formula	space group	case	theory	remark	calculated minimum direct band gap [eV]
O2SeSrZr	P4mm, tetragonal	-	PBE0-1/3	-	5.363
ZrTi2HfO8	Cmmm	-	PBEsol0	-	4.612
CdSe4SnZn	I-4, tetragonal	-	DFT-r2SCAN	-	1.333
S8Tl2Zn5	I-4m2, tetragonal	on the lattice of Zn5In2S8	DFT-PBEsol	-	0.746
Cl5Fr2Na3	C2/m, monoclinic	-	TASK	-	7.735
Hg4MgSTe4	I-4m2, tetragonal	-0.75% biaxial strain in the (001) plane	DFT-r2SCAN	doubtful: the gap is so narrow that the bands may be crossed or inverted	0.100
Cd6MgS7	R3m, rhombohedral	-	r²SCAN0	-	3.264
MgPb4Se5	R3m, rhombohedral	-	GW (G0W0 from r²SCAN)	-	1.704
AlAs4B2In	Pmm2, orthorhombic	-	DFT-HSE06	-	0.943
AgAlS4Zn2	I-42m, tetragonal	-	DFT-HSE06	-	3.095
Ag4Br5Na	I4/mmm, tetragonal	+1.6% biaxial strain in the (001) plane, other dimensions held	DD-RSH-CAM	-	4.554
In2Ga2P3Sb	Cmm2	-	mBJ	-	0.817